lithium interstitial in amorphous Ru50Zr50, starting positions at the largest voids, after relaxation, mean over sites | RPBE on r²SCAN geometries (remark: not checked against measurements; a learned potential made the glass) | dissolution energy relative to bulk Li 0.47 eV | transition-state solution energy for the easiest hop, relative to bulk lithium 1.31 eV
hexagonal Ti2AlC (#194), one Cl atom captured by the C monovacancy, C vacancy creation plus Cl insertion beside 6 Ti, chemical potentials set by Cl2 gas and pure carbon | RPBE on rescaled r²SCAN geometries (remark: not checked against measurements) | solution energy without ZPE correction 2.05 eV | zero-point-corrected dissolution energy (zero-point term from r²SCAN) 2.11 eV
hexagonal TaB2 (#191), Sb_i | RPBE on r²SCAN geometries (remark: not checked against measurements) | dissolution energy of Sb, referenced to bulk Sb 13.65 eV
orthorhombic Ni2Si (#62), Hf_Ni, lowest-energy inequivalent site, rich limits bounded by the elemental phases or spontaneous vacancy formation, competing compounds not considered | r2SCAN meta-GGA (remark: not checked against measurements) | dissolution energy of Hf from bulk Hf (Ni-rich) 0.89 eV | dissolution energy of Hf from bulk Hf (Si-rich) 0.10 eV
V2N (P-31m), Ga on V's site | RPBE on r²SCAN geometries (remark: not checked against measurements) | Ga impurity formation energy, referenced to bulk Ga and bulk V 2.61 eV
orthorhombic MoN (#62), Ta_i | optB86b-vdW on r²SCAN geometries (remark: not checked against measurements; the perfect host can distort, which makes this less sure; it pushes an atom of Mo off its site) | dissolution energy of Ta, referenced to bulk Ta 6.96 eV
hexagonal TaN (#189), P_i, kick-out geometry (lowest energy), P in the N site with the ejected N nearby, neighbours of P: 5 N, 5 Ta, host N moved off lattice positions, P source PH3, by-product H2 | r2SCAN meta-GGA (remark: not checked against measurements; the small cell strains the interstitial, raising its energy) | solution energy without ZPE correction 4.83 eV | ZPE-corrected solution energy 4.68 eV
orthorhombic Mo2C (#60), Mg_Mo, chemical potentials bounded by the elemental phases or spontaneous vacancy formation, competing compounds not considered | r2SCAN meta-GGA (remark: not checked against measurements) | dissolution energy of Mg from bulk Mg (Mo-rich) 0.58 eV | dissolution energy of Mg from bulk Mg (C-rich) 0.32 eV
NiSi2 (Fm-3m), Na on Ni's site, rich limits set by the pure elements or spontaneous vacancies, ignoring other compounds | RPBE on r²SCAN geometries (remark: not checked against measurements) | dissolution energy of Na from bulk Na (Ni-rich) 5.79 eV | dissolution energy of Na from bulk Na (Si-rich) 4.85 eV
WN (Pm-3m), He trapped at a vacancy of W, He next to 4 N, including the vacancy's formation, He taken from He gas, removed W referred to the pure element | r2SCAN meta-GGA (remark: not checked against measurements) | solution energy without ZPE correction 5.34 eV | ZPE-corrected solution energy 5.45 eV
tetragonal Ti2CN (#141), Pt_N, chemically ordered alloy | PBEsol on r²SCAN geometries (remark: not checked against measurements) | solution energy of Pt relative to bulk Pt and N2 6.90 eV
trigonal Ta2N (#162), one S atom captured by the N monovacancy, the lowest of the inequivalent N sites, S coordinated by 6 Ta, vacancy formation included, S supplied by H2S releasing H2, removed N to the pure element | RPBE on rescaled r²SCAN geometries (remark: not checked against measurements) | solution energy without ZPE correction 3.32 eV | zero-point-corrected dissolution energy (zero-point term from r²SCAN) 3.28 eV